Calculated properties

## anatase TiO₂ supercell of 8 formula units with 1 La and 1 V substituting for Ti, lowest-energy config. found, stress = 0, SG P1, ideal anatase axes, a ≤ b, single domain, const. strain, T = 0 K
DFT (PBEsol) results
remark: the same calculation in r2SCAN+rVV10 missed its lab check; a very soft mode makes the permittivity uncertain along one axis; functionals disagree over twofold along one direction; functionals give different space groups; the cell is polar, so this may be a frozen ferroelectric's response
mean static permittivity: 126
static permittivity along a: 34.9
static permittivity along b: 320
static permittivity along c: 24.2

## Dy-doped anatase TiO₂ with 2 Dy substituting for Ti and 1 oxygen vacancy per 8 formula units, lowest-energy config. found, stress = 0, SG P1, ideal anatase axes, a ≤ b, single domain, const. strain, T = 0 K
r2SCAN+rVV10 with PBEsol's Born charges and ε∞ results
remark: this method missed its lab check; the anatase cell is probably only metastable; the anatase cell is partly reconstructed
mean static permittivity: 20.8
static permittivity along a: 16.9
static permittivity along b: 23.5
static permittivity along c: 22.0

## anatase TiO2 with 1 Sr for Ti and 2 F for O in 16 formula units, lowest arrangement found, stress-free, space group P-4m2, the ideal anatase cell's axes a ≤ b, single domain at 0 K and fixed strain
DFT (PBEsol) results
remark: the same calculation in r2SCAN+rVV10 missed its lab check
mean static permittivity: 43.6
static permittivity along a: 52.0
static permittivity along b: 52.0
static permittivity along c: 26.8

## cation-codoped polar orthorhombic ZrO₂ containing La (6.25% of cation sites) and W (3.12% of cation sites), stress-free, Zr₂₉La₂WO₆₄ SQS supercell, one configuration
r2SCAN+rVV10 results
mean static permittivity (at fixed strain): 27.4
static permittivity along the long axis a (at fixed strain): 22.8
static permittivity along b (at fixed strain): 29.9
static permittivity along the polar axis c (at fixed strain): 29.6